DFT results

HSE06 predicts that K2ZnF4 (space group I4/mmm) has a calculated energy gap of 6.83 eV.